Simulation summary

r²SCAN+rVV10 predicts that Mo3Se4 [P63/m, #176] has a ΔHf of -0.47 eV atom⁻¹. DD-RSH-CAM with spin-orbit coupling gives WScN3 [R3c, #161] a calculated bandgap of 2.26 eV.